Simulation summary

Q: What does hybrid DFT (HSE06) give for Zr replacing Al near the interface of an amorphous ZrO2 layer on amorphous Al2O3 (1.0 Å into the amorphous Al2O3 from interface 1, at a site bonded to 5 O) (remark: one site in one model; a metastable level; the glass itself may hold the carrier; not converged with the cell's size; this method missed its lab check; includes rebonding)?
A: The vertical trap level ET − EV(a-ZrO2) for charge -1 → 0 is 3.19 eV, the E_rel (q: -1 → 0, after the vertical transition) is 1.26 eV and the mass-weighted displacement ΔQ between charge states 0 and -1 is 5.8 amu^½ Å.

Q: What does hybrid DFT (HSE06) give for O vacancy in the vicinity of the a-SiO2/a-ZrO2 interface (4.1 Å into the amorphous SiO2 from interface 2, at a site bonded to 2 Si) (remark: one site in one model; a metastable level; not converged with the cell's size; this method missed its lab check)?
A: The vertical trap level ET − EV(a-ZrO2) for charge +2 → +1 is 5.23 eV, the E_rel (q: +2 → +1, after the vertical transition) is 2.15 eV, the vertical trap level ET − EV(a-ZrO2) for charge +1 → +2 is 0.79 eV, the E_rel (q: +1 → +2, after the vertical transition) is 2.29 eV and the mass-weighted displacement ΔQ between charge states +2 and +1 is 3.8 amu^½ Å.